First-principles data

Calculations on Al<sub>3</sub>NiPt<sub>2</sub> (P-4m2) with EAM (force field) yield a min. optical phonon freq. at Γ (imag. as negative) of 20.62 cm⁻¹.
With MACE-MPA-0 (machine-learned potential), we obtain for Sn3In2Se6 (P-31m) a min. optical phonon freq. at Γ (imag. as negative) of 25.46 cm⁻¹.
Calculations on CS<sub>2</sub> (Cmce) (at 4 GPa) with rVV10 yield a min. optical phonon freq. at Γ (imag. as negative) of 72.79 cm⁻¹.
Calculations on Sn<sub>2</sub>CoAg<sub>5</sub> (R3m) with PET-OMat-S (machine-learned potential) yield a min. optical phonon freq. at Γ (imag. as negative) of 33.93 cm⁻¹.
With MACE-MPA-0 (machine-learned potential), we obtain for NbCu7 (Fm-3m) a min. optical phonon freq. at Γ (imag. as negative) of 51.62 cm⁻¹.
With SevenNet-0 (machine-learned potential), we obtain for BiTi<sub>2</sub>Zr<sub>2</sub>Sb (I4mm) a min. optical phonon freq. at Γ (imag. as negative) of 67.79 cm⁻¹.
Calculations on InCd<sub>2</sub>NaSe<sub>4</sub> (I-42m) with PBEsol yield a min. optical phonon freq. at Γ (imag. as negative) of 41.97 cm⁻¹.
With PBEsol, we obtain for MgHg<sub>2</sub>O<sub>3</sub> (Cmc2<sub>1</sub>) a min. optical phonon freq. at Γ (imag. as negative) of 32.32 cm⁻¹.
With r²SCAN+D3(BJ), we obtain for C<sub>7</sub>H<sub>3</sub>IN<sub>4</sub> (P2<sub>1</sub>) (at 1.5 GPa) a min. optical phonon freq. at Γ (imag. as negative) of 37.95 cm⁻¹.
Calculations on S (P3<sub>1</sub>21) with PET-MAD-S 1.6 (machine-learned potential) yield a min. optical phonon freq. at Γ (imag. as negative) of 96.20 cm⁻¹.
With PET-OMat-S (machine-learned potential), we obtain for WLi<sub>8</sub>Se<sub>3</sub>O<sub>16</sub> (P2) a min. optical phonon freq. at Γ (imag. as negative) of 80.15 cm⁻¹.
With LDA, we obtain for BaHSI (P63mc) a min. optical phonon freq. at Γ (imag. as negative) of 30.70 cm⁻¹.
Calculations on C<sub>2</sub>H<sub>4</sub>O<sub>2</sub>SSe (Pc) (at 1.5 GPa) with r²SCAN+D3(BJ) yield a min. optical phonon freq. at Γ (imag. as negative) of 40.52 cm⁻¹.
Calculations on Zr<sub>2</sub>HfBiN<sub>4</sub> (P2/m) with PBEsol yield a min. optical phonon freq. at Γ (imag. as negative) of 39.97 cm⁻¹.
With MACE-MPA-0 (machine-learned potential), we obtain for Zn<sub>2</sub>Cu<sub>9</sub>Ge (P4/mmm) a min. optical phonon freq. at Γ (imag. as negative) of 76.24 cm⁻¹.
With optB88-vdW, we obtain for NaBrF<sub>6</sub> (R-3m) a min. optical phonon freq. at Γ (imag. as negative) of -126.2 cm⁻¹.